DFT results

crystal & space group & case & theory & remark & result & expt. \\
\hline
SrNbNO2 & I4cm & - & DFT (r2SCAN) & - & volume 13.4 Å³/atom & - \\
Bi$_2$GeO$_5$ & Cmc2$_1$ & (100) plane strained biaxially by +1.5%, remaining dimensions unchanged & DFT (r2SCAN) & - & mean distance to the nearest neighbour 1.952 Å; shortest distance from Ge to its first shell of neighbours 1.734 Å; longest distance from Ge to its first shell of neighbours 1.797 Å & - \\
Zr$_2$SnS$_2$Se$_4$ & P3m1 & - & r2SCAN+D3(BJ)-ATM & - & hole mass (harmonic mean over directions) 0.299 m_e & - \\
ZrPtSSe$_3$ & P3m1 & +2.25% (0001) biaxial strain & rVV10 & - & volume 24.1 Å³/atom & - \\
TaAl$_2$ & Cmmm & - & SevenNet-l3i5 (machine-learned potential) & - & energy of formation -0.32 eV/atom & - \\
ReB2-type OsB$_2$ & - & - & PET-OMAD-S (machine-learned potential) & - & energy of formation -0.23 eV/atom & - \\
GaAl2Sb3 & I-4m2 & - & GW (G0W0@r2SCAN) & - & calculated smallest direct gap 1.515 eV & - \\
Fe$_7$Pd & Im$\bar{3}$m & - & DFT (r2SCAN) & - & density of states within about 0.2 eV of the Fermi level 0.469 states/eV per atom; spin polarisation near the Fermi level -43.79 %; largest spin moment on one atom 2.960 μB & - \\
Zr$_4$CN & Cmmm & -2% (010) biaxial strain & PET-OMAD-S (machine-learned potential) & - & energy relative to the unstrained cell 16.22 meV/atom; mean in-plane stress, positive in tension -8.098 GPa & - \\
FeCd$_2$Ag & P4/mmm & (001) plane strained biaxially by +3%, remaining dimensions unchanged & HSE12s & doubtful & energy relative to the unstrained cell 15.95 meV/atom; mean in-plane stress, positive in tension 4.021 GPa & - \\
W$_2$CoIr$_3$ & R$\bar{3}$m & lattice parameters set to Nb$_2$CoIr$_3$ values & SevenNet-0 (machine-learned potential) & without LO-TO splitting & top optical phonon 302 cm-1 & - \\
corundum V$_2$O$_3$ & - & - & DFT (PBEsol) & - & lattice constant a 4.774 Å; lattice constant c 14.23 Å; density 5.316 g/cm³; mean distance to the nearest neighbour 1.947 Å; shortest distance from O to its first shell of neighbours 1.947 Å; longest distance from O to its first shell of neighbours 2.012 Å & a = 4.952, c = 14.005 Å (corundum, 298 K), density = 4.87 g/cm³ (corundum, given as specific gravity) \\
Ti$_3$VC$_2$N$_2$ & R$\bar{3}$m & - & AM05 & - & volume 9.4 Å³/atom & - \\
Mg$_2$PdO$_4$ & Cmmm & - & DFT (r2SCAN) & doubtful & mean electron mass 0.75 m_e & - \\
CsAuHgTe$_2$ & Cmme & - & SevenNet-0 (machine-learned potential) & without LO-TO splitting & top optical phonon 168 cm-1 & - \\
SrMoIr & P4/nmm & - & DFT (PBEsol) & - & density of states within about 0.2 eV of the Fermi level 0.841 states/eV per atom; shear modulus (Hill average) 32.40 GPa; Young's modulus (Hill average) 85.37 GPa; elastic constant C11 179.2 GPa; elastic constant C12 80.69 GPa; elastic constant C13 51.41 GPa & - \\